DFT (PBEsol) gives trigonal HfNbWC$_3$ (No. 156) an atomic volume of 11.1 Å3/atom.

PET-OMat-S (machine-learned potential) predicts that trigonal ordered WAl$_{0.5}$In$_{0.5}$O$_4$ (No. 164) (remark: doubtful: the cell and its end members may not have kept one structure) has a formation energy referenced to the P$\bar{3}$m1 phases of WInO$_4$ and WAlO$_4$ of 199.4 meV atom⁻¹.

r2SCAN meta-GGA gives a Pd atom occupying a Cu lattice site (13-fold site) in hexagonal Ni$_2$Cu$_7$ (No. 189) (14.3% Pd doping) an a of 6.951 Å, a unit-cell edge length c of 2.520 Å, a mean dopant–neighbour distance over the 13 closest atoms of 2.613 Å and a ΔV$_{atom}$/V$_{atom}$ of 3.905 %.

r²SCAN+rVV10 predicts that Sr7PbO8 (Fm-3m) has a formation energy of -2.84 eV atom⁻¹.

r2SCAN meta-GGA predicts that a neutral Ag interstitial in Ag2SnSiTe4 (Fmm2) (32-atom cell) has a largest host-atom relaxation distance of 1.654 Å.

PET-MAD-S 1.6 (machine-learned potential) predicts that a neutral Mg-on-Pt antisite defect (next to 8 Mg and 6 Pt) in tetragonal Mg$_5$IrPt$_4$ (No. 123) (40-atom host supercell, chemical potentials taken from the elemental phases) has a formation energy E$_f$ of 1.70 eV.

r2SCAN meta-GGA predicts that Mn substituting for Co in Co2FeSi (Fm-3m) (1 in 16) has a N(E) within ~0.4 eV of E$_F$ of 0.230 states/eV per atom, a spin polarization P close to the Fermi level of 37.26 %, a total magnetization of the cell of 45.99 μB and a largest atomic spin magnetic moment of 3.083 μB.

r2SCAN meta-GGA gives a P atom occupying a S lattice site (site 3 of 3) in orthorhombic Ba$_2$HgS$_3$ (No. 62) (4.17% P doping) a total magnetization of the cell of 1 μB and a largest atomic spin magnetic moment of 0.452 μB.

PET-OMAD-S (machine-learned potential) gives orthorhombic ordered BaSe$_{0.25}$Te$_{0.75}$ (No. 65) a Hill shear modulus of 16.92 GPa, a Young's modulus (Voigt–Reuss–Hill average) of 43.11 GPa, a VRH Poisson's ratio of 0.274, an isotropic aggregate V$_P$ of 3.227 km s⁻¹, a transverse sound velocity v$_t$ of the polycrystalline aggregate of 1.800 km s⁻¹ and a Debye temperature from elastic constants of 174.2 K.

optB88-vdW predicts that a neutral Hf-on-Zr antisite defect (next to 2 C and 4 N) in triclinic Hf$_3$Zr$_3$CN$_3$ (No. 1) (30-atom supercell) has a N(E) within ~0.4 eV of E$_F$ of 0.558 states/eV per atom.

DFT-LDA gives tetragonal ordered Li$_2$TlI$_{0.5}$Cl$_{2.5}$ (No. 121) an average electron effective mass of 0.46 m₀.

DFT (PBEsol) predicts that a W atom occupying a Ta lattice site (15-fold site) in rhombohedral Ta$_7$Ir$_6$ (No. 166) (1/28 substitution) has a substitutional energy of 0.90 eV.

PET-OMat-S (machine-learned potential) gives hexagonal MoN$_2$ (No. 187) an atomic volume of 9.6 Å3/atom.

WC gives trigonal SrMgAlSi$_3$ (No. 156) (remark: doubtful: it includes the strain energy of another functional's geometry) a formation energy referenced to the P6/mmm phases of SrMgSi$_4$ and SrMgAl$_4$ of -39.25 meV atom⁻¹.

r2SCAN meta-GGA gives the (101) surface of Y5Sn3 (I4/mcm) (5.4 Å film) a ⟨d$_{NN}$⟩ of 3.047 Å, a slab thickness between the outermost nuclei of 4.219 Å and a min. internuclear distance of 2.952 Å.

r2SCAN meta-GGA gives TaTi9Rh6 (Cmmm) (close pair) a N(E) within ~0.4 eV of E$_F$ of 0.824 states/eV per atom.

r2SCAN meta-GGA gives a K atom occupying a Ba lattice site (12-fold site) in orthorhombic Ba$_2$Ta$_2$O$_7$ (No. 63) (1/8 substitution) a substitutional energy of 4.80 eV.

r2SCAN meta-GGA predicts that the (110) facet of tetragonal PdNi$_4$ (No. 87) (film 12.0 angstroms in thickness) has a theoretical band gap of 0.00 eV.

r2SCAN meta-GGA gives CuGePS (R3m) a formation energy of -0.30 eV atom⁻¹.

r2SCAN meta-GGA gives a neutral Sn vacancy defect (site 6 of 7) in trigonal ordered Sn$_{0.4375}$Ge$_{0.375}$Si$_{0.1875}$ (No. 156) (48-atom supercell) a mean outward relaxation of the nearest neighbours around the defect of -0.552 Å and a largest host-atom relaxation distance of 0.578 Å.

r2SCAN meta-GGA predicts that a neutral Ta-on-Hf antisite (site 3 of 4) in Hf4TaSSe9 (P1) (30-atom cell) has a N(E) within ~0.4 eV of E$_F$ of 0.219 states/eV per atom.

BLYP predicts that the (11-20) surface of RuRh2 (P-3m1) (5.3 Å film) (remark: doubtful) has a N(E) within ~0.2 eV of E$_F$ of 1.756 states/eV per atom.

HSE06 hybrid DFT gives the (010) facet of monoclinic InAl$_2$As$_3$ (No. 9) (film 18.5 angstroms in thickness) a surface energy per unit area of 0.68 J m⁻².

HSE06 hybrid DFT predicts that the (101) facet of tetragonal MoPt (No. 123) (film 11.3 angstroms in thickness) has a theoretical band gap of 0.00 eV.